Simulation summary

compound & space group & case & method & remark & result & expt. \\
\hline
Tm2Ir5B4 & No. 69 & - & r2SCAN, at 300 K with vibrations & - & r2SCAN volume at 300 K including vibrational effects 13.64 Å^3/atom & - \\
ZnGa2GeO6 & No. 146 & - & a calculation of effective masses (r2SCAN on HSE06's structure, without spin-orbit coupling) & - & absolute VBM offset between spin channels 0.00 eV & - \\
ScNi2Ga & Fm-3m & - & PBEsol & - & formation energy per atom -0.60 eV/atom & - \\
zinc cyanamide & No. 119 & - & HSE06 & without LO-TO splitting & ω_max(Γ) 2120 cm⁻¹ & - \\
InAlO2 & No. 198 & - & HSE06 & - & theoretical smallest direct band-gap energy E_g,dir 2.88 eV; theoretical density 4.45 g cm⁻³; E_hull (compound itself excluded from the hull) 223 meV/atom & - \\
thallium selenite & No. 150 & - & HSE06 & - & theoretical smallest direct band-gap energy E_g,dir 3.44 eV & - \\
KB2F7 & No. 5 & - & r2SCAN+rVV10 & without LO-TO splitting & ω_max(Γ) 1229 cm⁻¹ & - \\
Pr2Rh3Ir3B4 & No. 191 & - & r2SCAN+rVV10 & - & volume per atom 13.6 Å^3/atom & - \\
RbTlBr4 & No. 88 & - & HSE06 & - & theoretical smallest direct band-gap energy E_g,dir 2.91 eV & - \\
NaScSn & No. 129 & - & r2SCAN & - & average electron effective mass 0.59 m₀ & - \\
Li2ZnIn & No. 216 & - & r2SCAN+rVV10 & - & formation energy per atom -0.31 eV/atom & - \\
KCaIBr2 & No. 63 & - & r2SCAN & - & high-frequency dielectric constant ε_∞ (r2SCAN) 3.10 & - \\
PaNS & No. 129 & - & r2SCAN+D4 & - & minimum VB1–VB2 splitting over states near the VBM 0.00 eV; hole effective mass in the lightest direction 0.25 m₀; hole effective mass in the heaviest direction 0.39 m₀; energy separation to the next band at the valence band maximum 0.00 eV & - \\
CeAu4Si12 & Im-3 & - & r2SCAN & - & theoretical density 6.90 g cm⁻³; E_hull (compound itself excluded from the hull) 96 meV/atom; E_coh 4.45 eV/atom; density of states at the Fermi energy 0.15 per eV per atom & - \\
BiPaO4 & No. 141 & - & PBEsol & - & volume per atom 13.5 Å^3/atom & - \\
B2 TmMg & - & - & PBEsol, Reuss's bound at 300 K & - & Reuss-averaged bulk modulus at 300 K (PBEsol) 44 GPa & - \\
Sr2H2IBr & No. 99 & - & G₀W₀@r2SCAN (with r2SCAN's spin-orbit coupling added) & - & minimum vertical band gap from one-shot GW with spin-orbit coupling 5.68 eV; theoretical G0W0+SOC direct–fundamental gap difference 0.11 eV & - \\
Re2Be & No. 194 & - & r2SCAN & - & theoretical density 16.21 g cm⁻³; E_coh 6.26 eV/atom; density of states at the Fermi energy 0.31 per eV per atom & - \\
SnWO4 & Cc & - & HSE06 & - & net spin moment 0.00 μ_B/atom & - \\
Fr2NaAsI6 & No. 225 & - & r2SCAN & - & high-frequency dielectric constant ε_∞ (r2SCAN) 4.60 & - \\
BaCdGa & P-6m2 & - & r2SCAN+rVV10 & - & formation energy per atom -0.40 eV/atom & - \\
Ca2As & No. 166 & - & r2SCAN & - & net spin moment 0.00 μ_B/atom & - \\
KSiPTe & No. 9 & - & r2SCAN+rVV10 & - & theoretical density 3.12 g cm⁻³; E_hull (compound itself excluded from the hull) 150 meV/atom; E_coh 3.44 eV/atom & - \\
LuThO3I & No. 129 & - & DD-r2SCANH with spin-orbit coupling & - & excess of the smallest direct bandgap over the fundamental bandgap at the DD-r2SCANH level 0.18 eV & - \\
PdNb2S6 & C2/m & - & r2SCAN+rVV10 & - & theoretical VBM–CBM gap 0.00 eV & - \\
Eu2CuCoO6 & C2/m & - & r2SCAN+U & - & largest local moment 6.05 μ_B; magnetization 1.47 T; magnitude of the spin polarization at the Fermi level 88 %; energy of the lowest non-ferromagnetic order relative to the ferromagnetic state 8 meV per magnetic atom & - \\
TbAgTe2 & P212121 & - & r2SCAN & - & theoretical density 7.20 g cm⁻³; E_hull (compound itself excluded from the hull) 13 meV/atom & - \\
dinickel phosphide & No. 189 & - & PBEsol & - & PBEsol orientation-averaged coefficient of linear thermal expansion α at 300 K in the full quasiharmonic approximation 15.4 ×10⁻⁶ K⁻¹; PBEsol percentage of the other modes' thermal expansion cancelled at 300 K by phonons that stiffen on expansion 0.0 % & linear thermal expansion coefficient = 15.05 10⁻⁶/K (300 to 1073 K) \\
KLi2BN2 & I4/mmm & - & HSE06 & - & formation energy per atom -0.74 eV/atom & - \\
half-Heusler yttrium platinum antimonide & - & temperature: 300 & Boltzmann equation in r2SCAN & - & average lattice thermal conductivity at 300 K (r2SCAN) 4.18 W m⁻¹ K⁻¹; lattice contribution to the thermal conductivity along the least conducting axis at 300 K, calculated by solving the BTE with the r²SCAN functional 4.18 W m⁻¹ K⁻¹; ratio of κ_L in the most conductive direction to that in the least conductive at 300 K (Boltzmann transport, r²SCAN) 1.00; mean relative phonon linewidth at 300 K (BTE, r2SCAN) 1.3 %; off-diagonal share of the lattice thermal conductivity at 300 K from r2SCAN Boltzmann transport 1 % & - \\
LuRhC2 & Amm2 & - & r2SCAN+rVV10 & - & net spin moment 0.00 μ_B/atom & - \\
CaAgVO4 & No. 63 & - & r2SCAN, averaged at 300 K & - & direction-averaged hole mass 1.87 m₀ & - \\